sinoite (disilicon dinitride oxide), point defect Cr_Si, spin magnetic moments of 3 and 4 μB in charge states -1 and -2, respectively | r²SCAN (remark: such values missed their lab check) | relaxation energy (charge -1, from the geometry of charge -2): 0.98 eV | Huang Rhys factor (charge -1, from the geometry of charge -2): 18 | effective phonon energy (charge -1, along the -1/-2 configuration coordinate): 47 meV | relaxation energy (charge -2, from the geometry of charge -1): 0.89 eV | Huang Rhys factor (charge -2, from the geometry of charge -1): 17 | effective phonon energy (charge -2, along the -1/-2 configuration coordinate): 42 meV
Mo replacing Al near the interface of amorphous Al2O3 on a single MoS2 layer, 2.9 Å into the amorphous Al2O3 from interface 1, at a site bonded to 4 O, Fermi level at the VBM of monolayer MoS2, against bcc Mo and fcc Al | HISS (remark: one site in one model; a hybrid's energy for a metal is a doubtful reference; not checked against measurements) | formation energy (charge +3): 1.05 eV | formation energy (charge +2): 0.70 eV
amorphous Si28B24N54C8H10 cell representing SiBCN with 8 at.% H, reaction B-N + HBr → B-Br + H-N of one molecule with one B-N bond, min. found across such bonds | r2SCAN+rVV10 (remark: this method missed its lab check on reaction energies; the glass is a bond-switching model; this glass's gap and easiest reactions may be those of defects; the attacked bond doesn't fully break) | reaction energy (from the free gas and the empty glass, negative if favourable): -1.95 eV
non-crystalline In–Ga–Zn oxide with [In]:[Ga]:[Zn] = 1:1:4, O atom (bonded to 4 Zn; 3.29 Å from the defect) at interstitial H (charge -1; as a hydroxyl; nearest metals Zn at 2.5 Å, Zn at 2.5 Å, Zn at 2.5 Å, Zn at 2.8 Å and Ga at 3.2 Å) | r²SCAN (remark: such values missed their lab check; a learned potential made the glass; it may ionize in a larger cell; metals trap two of the electrons, and in HSE06 such forms are almost never as stable as charge +1) | quadrupole coupling C_Q of ¹⁷O: -1.50 MHz | field-gradient asymmetry η: 0.72
hexagonal lanthanum sesquioxide, F_O-Hf_La, charge -1, spin 1/2, on the O site with 6 La at a mean 2.73 Å, about C1 symmetry, nucleus: La with 7 O at 2.32 to 2.79 Å, 6.68 Å from the atom with the most spin | DD-PBE0 on HSE06 geometries (remark: the cell is far too small for this state) | net spin on the atom (in its Voronoi cell): 0.004 electrons
germanium (100)-(2×1) with a single hydrogen on each dimer atom, etch step (*Ge)2GeBr2 + Br(g) → (*Ge)GeBr3 + *Ge• (Br• breaking the Ge-Ge back bond; once the site has reacted with 1 HBr), surface unit cell of 1.28 nm² | RPBE//r2SCAN+rVV10 (remark: r2SCAN+rVV10 missed its lab check on barriers; a barrierless path may exist; its electronic state is in doubt; semilocal DFT tends to lower or remove radicals' barriers; the path was followed in a higher electronic state; the saddle covers only part of the step) | activation barrier (from the adsorbed state): -0.01 eV | reverse barrier (from an intermediate): 0.29 eV | overall barrier (largest rise from any state to a later one): 0.01 eV
Ga/Gd co-doped rocksalt AlN with 4.17% Ga and 4.17% Gd on the cation sites, cell and ions relaxed to zero stress, single Al44Ga2Gd2N48 SQS cell | r2SCAN+rVV10 | volume per cation site: 17.24 Å³
amorphous oxide of In and Ga in the atomic ratio 1:5, In atom (neighbours O at 2.07, 2.10, 2.12, 2.20, 2.39 and 2.44 Å; nearest metal Ga at 2.98 Å), non-defective cell, melt-quench realization 5 | r2SCAN ΔSCF (remark: not checked against measurements; a learned potential made the glass) | core-level In 3d binding-energy shift (relative to its element's mean in the defect-free film): 0.06 eV
vacancy of B beside O on N's site in free-standing monolayer h-BN | r2SCAN+rVV10 (remark: a lower bound, as the guest's own compounds aren't counted; not checked against measurements) | formation energy when neutral (B-rich, with O from O2 gas): 2.62 eV | formation energy when neutral (N-rich, with O from O2 gas): 2.62 eV
amorphous In-Ga oxide (In:Ga = 1:1), In atom (neighbours O at 2.07, 2.09, 2.21, 2.22, 2.26 and 2.47 Å; nearest metal Ga at 2.95 Å; 3.39 Å from the defect) at an O vacancy (charge +2; the missing O was bonded to 1 In and 2 Ga; nearest metals Ga at 1.8 Å, Ga at 2.3 Å, In at 2.5 Å, In at 3.1 Å and In at 3.4 Å) | HSE06 ΔSCF on r2SCAN geometries (remark: not checked against measurements; a learned potential made the glass; without the cell's charged background, about 0.2 eV higher per unit of positive charge) | core-level In 3d binding-energy shift (relative to its element's mean in the defect-free film): 0.00 eV
reaction Ni(dmap)2* → Ni(CH3N(CH3)CH2C(CH3)O)(dmap)* + H* on Al/Ni-terminated NiAl(110) precovered with 1.8 CH3CH(CH2)CH3 per nm², 1.64 nm² cell, dmap: 1-dimethylamino-2-propoxide | harmonic transition-state theory on r2SCAN+rVV10//rev-vdW-DF2 (remark: the same calculation in rev-vdW-DF2 missed its lab check on clean surfaces' barriers; the barrier may be far too high, as the path may not begin at the reactant's lowest pose; may be too fast, as any rise to the separated fragments isn't counted) | log10 of the forward rate constant in s⁻¹ (200 °C): -1.1 | log10 of the forward rate constant in s⁻¹ (300 °C): 1.3 | log10 of the forward rate constant in s⁻¹ (400 °C): 3.1
amorphous Si:H at 10 at.% H concentration (cell composition H12Si108), reaction Si-Si + HBr → Si-Br + H-Si of one molecule with one Si-Si bond, at one 2.43 Å bond picked for a low product, with the attacked Si bonded to 4 Si, and the leaving Si to 4 Si at angles of 62°, 91° and 119° to the bond, before the molecule comes | r2SCAN+rVV10 (remark: a learned potential made the glass) | Bader charge of the attacked Si: -0.12 e | Bader charge of the leaving Si: -0.11 e
Si–O bond scission of Si(CH3)2–O by aqueous OH⁻ in cyclic Si(CH3)2O(SiH2O)3 (cluster model for a low-dielectric-constant organosilicate), 3 extra explicit H2O, [etchant] = 1 M, associative pathway | PBE0-D3(BJ)/SMD//B3LYP-D4 (remark: this method missed its lab check) | Gibbs energy barrier at 25 °C (largest rise from the reactants or any minimum reached first): 73.7 kJ/mol | log10 of the Eyring rate per bond in s⁻¹ (25 °C, 1 mol/L of etchant): -0.1
Si3H8* → SiH3SiH2SiH2* + H* on the Si-terminated NbSi2(10-12) surface with 7.8 CH3/nm² preadsorbed, 1.53 nm² surface supercell | RPBE//rev-vdW-DF2 (remark: the surface itself rearranges; it may split as it lands; may include a further rebuilding of the surface; getting through the layer probably has a higher barrier; the reactant is unbound in this method, so this means little) | activation barrier from the adsorbed reactant: 0.80 eV
amorphous InGaZnO4 of low density (4.75 g/cm³), Ga atom (bonded to 4 O; 3.68 Å from the defect) at an O vacancy holding two H (charge 0; as two H on metals; the missing O was bonded to 1 In and 3 Zn; nearest metals Zn at 1.8 Å, In at 1.9 Å, Zn at 2.0 Å, Zn at 3.2 Å and Zn at 3.2 Å) | r²SCAN (remark: not checked against measurements; a learned potential made the glass; includes a lasting rearrangement of the glass; with the core hole its sign may differ) | initial-state Ga 1s binding-energy shift (relative to its element's mean in the defect-free film): -0.04 eV | initial-state Ga 1s binding-energy shift (relative to the same atom without the defect): -0.12 eV
amorphous oxide of In and Ga in the atomic ratio 3:1, O atom (bonded to 2 In and 1 Ga; to 2 In and 2 Ga without the defect; 2.48 Å from the defect) at an O vacancy with one H 3.7 Å away (charge -1; as H on metal; the missing O was bonded to 2 In and 1 Ga; the metals nearest to the vacant site are In at 2.0 Å, In at 2.0 Å, In at 3.4 Å, In at 3.4 Å and In at 3.5 Å) | r²SCAN (remark: such values missed their lab check; a learned potential made the glass; metals trap two of the electrons, and in HSE06 such forms are almost never as stable as charge +1) | quadrupole coupling C_Q of ¹⁷O: 4.36 MHz | field-gradient asymmetry η: 0.38
Ta-site P in amorphous Ta75Si25, site-averaged | RPBE on r2SCAN geometries (remark: not checked against measurements; a learned potential made the glass; only 2 sites gave a value; sites were chosen for an easy hop of the host's atom) | binding energy to a neighbouring Ta vacancy (positive if they attract): -0.08 eV | barrier to hop into a neighbouring Ta vacancy: 0.84 eV | activation energy of the vacancy hop relative to Ta's own (barrier difference less binding): 0.49 eV
a free-standing (100) film of 6 cation layers cut from non-polar orthorhombic (Pbcn) ZrO2, indexed on a 5.0 × 5.6 × 5.2 Å cell, with 1 × (O replaced by 2 F) on each face per 29 Å² cell | one-shot HSE06 on r2SCAN+rVV10 orbitals and geometries (remark: not checked against measurements; the Pbcn crystal isn't quite a minimum; the k-mesh can miss a band edge) | electron affinity (from the bulk band edge, mean of both faces): 3.44 eV
Si3N4 on Si(001), Si atom (bonded to 3 N at 1.72 to 1.86 Å and 1 Si at 2.46 Å; 3.5 Å from the defect's centre; 0.3 Å into the amorphous Si3N4 from the interface) at interstitial H (charge +1; 0.4 Å into the Si from the interface) in a stack | HSE06 ΔSCF (remark: atoms' shifts narrowly missed their lab check; one small model of the interface; the frozen core made Si's shifts 12% too large in test molecules; includes this model's interface dipole) | core-level Si 2p binding-energy shift (relative to the mean line inside the Si without the defect): 2.25 eV
α-cristobalite SiO2(101) with 4.9 single silanols per nm², band of the Si-O stretch of OH bonded to Si (mixed with the bend of OH bonded to Si; motion of the slab's own bonds; 9 modes per cell) at the reacting site before the step O-SiMe3* + AlCl3 → O-AlCl2* + SiMe3Cl (earlier: SiMe3(NMe2) binds at O-H and loses NMe2 as HNMe2), 1.6 nm² cell | rev-vdW-DF2 (remark: such values missed their lab check in r2SCAN+rVV10) | harmonic wavenumber (intensity-weighted mean): 898 cm-1
exchange reaction CoCl2(g) + Zn(C2H5)2(g) → Co(C2H5)Cl(g) + Zn(C2H5)Cl(g) | ωB97X-D3(BJ) | reaction entropy at 298 K and 1 bar: 18.1 J/(mol K) | zero-point contribution to the reaction enthalpy: -1.3 kJ/mol
tetragonal BaTiO3 in P4mm, Gd on Ti's site | r2SCAN with HSE06 band edges + a polaron self-interaction correction (remark: the perfect host is probably unstable at 0 K; the carriers may be the host's own; a charge may not be stable; the host's gap is unsure; the carriers probably lie mostly on the host's atoms; this method missed its lab check; 4f levels left out) | transition level above valence band (+1/0): 0.28 eV | transition level below conduction band (+1/0): 3.03 eV
non-crystalline In–Ga–Zn oxide with [In]:[Ga]:[Zn] = 3:1:1, In atom (bonded to 5 O; to 6 O without the defect; 2.36 Å from the defect) at an O vacancy (charge 0; the missing O was bonded to 2 In and 2 Zn; nearest metals Zn at 1.4 Å, Zn at 1.5 Å, In at 2.4 Å, In at 2.6 Å and Zn at 3.6 Å) | r²SCAN (remark: such values missed their lab check, which had only other elements; a learned potential made the glass) | quadrupole coupling C_Q of ¹¹⁵In: -221 MHz | field-gradient asymmetry η: 0.86
Si36O75H6 model of amorphous SiO2 with a 1:6 OH-to-Si ratio, reaction Si-OH + HBr → Si-Br + H2O of one molecule with one Si-OH bond, at a 1.61 Å scissile bond chosen as representative, where the attacked silicon has 4 O ligands and the leaving oxygen binds 1 H and 1 Si at 121° to the bond | transition-state theory on r2SCAN+rVV10 (remark: not checked against measurements; the glass is a bond-switching model; may be several orders of magnitude too high; the highest of 2 saddles; a higher saddle may lie on the way; no tunnelling or back reaction) | log10 of the rate constant in s⁻¹ (once the molecule is beside the bond, 25 °C): -13.5
Cu (fcc) sigma-3 (111)[1-10] symmetric tilt grain boundary containing Ca, solute on the Cu site 2.1 Å away from the interface plane, boundary area of 0.66 nm² per solute atom | r²SCAN (remark: this method missed its lab check) | segregation energy from a substitutional site in bulk Cu (negative if bound): 0.07 eV
exchange reaction SiH2I2(g) + Al(C2H5)3(g) → SiH2ICH2CH3(g) + Al(C2H5)2I(g) | ωB97M-V//ωB97X-D3(BJ) (remark: not checked against measurements) | reaction enthalpy at 298 K: -103.8 kJ/mol | Gibbs energy of reaction at 100 °C and 1 bar: -106.3 kJ/mol | Gibbs energy of reaction at 200 °C and 1 bar: -107.3 kJ/mol | Gibbs energy of reaction at 300 °C and 1 bar: -108.3 kJ/mol | Gibbs energy of reaction at 400 °C and 1 bar: -109.3 kJ/mol
Au_2 cluster on the hydroxylated (-111) surface of monoclinic HfO2 with 2.3 nm⁻² terminal OH and 2.3 nm⁻² bridging OH, unreacted with the surface | PBEsol (remark: the same calculation in r2SCAN+rVV10 missed its lab check) | energy of the heaped or upright form less the flat-lying form: 0.54 eV
cubic aluminium arsenide, O_As-Si_Al, charge 0, atom: Al with 1 O at 1.89 Å and 3 As at 2.46 to 2.52 Å, 1.9 Å from the defect | HSE06 ΔSCF on r2SCAN geometries (remark: such values missed their lab check, which had only other elements; one k-point can split like atoms by about 0.3 eV) | core-level Al 2p binding-energy shift (relative to the perfect crystal): 0.85 eV
(10-10) face of AlN with all outermost Al singly NH2-terminated and all outermost N singly H-terminated, reaction N-AlH2(NMe3)* + NH3 → N-AlH(NH2)(NMe3)* + H2 (co-reactant's ligand exchange; following N-H* + AlH3(NMe3) → N-AlH2(NMe3)* + H2; the grafted Al is bonded to one N and two NH2 of the surface), 0.93 nm² surface cell | r2SCAN+rVV10 (remark: not checked against measurements; other bonds change too) | reaction energy (from the separated reactants to the separated products): -0.68 eV | desorption energy of the gaseous product: 0.09 eV
rock salt AlN with Be on 8.33% of the cation sites and Hf on 8.33% of the cation sites, stress-free, one quasi-random Al40Be4Hf4N48 cell | LDA (remark: the same calculation in r2SCAN+rVV10 missed its lab check) | energy relative to the wurtzite phase: 165.7 meV per formula unit
gaseous Cu(NEt2), name: (diethylamido)copper | binary-encounter-Bethe (BEB) theory on G0W0 levels//ωB97X-D3(BJ) (remark: not checked against measurements) | peak total electron-impact ionization cross section: 19.2 Å² | electron energy at the peak of the ionization cross section: 80 eV
Si3H8* → SiH3SiHSiH3* + H* on NiSi(111), Ni/Si termination, 1.9 OCH(CH3)CH2NMe2 per nm² precoverage, 1.54 nm² cell, dmap: 1-dimethylamino-2-propoxide | RPBE//rev-vdW-DF2 (remark: an adsorbed state may be short-lived; it may split as it lands; the layer has a lower arrangement that the search missed; the reactant is unbound in this method, so this means little) | activation barrier from the adsorbed reactant: 0.68 eV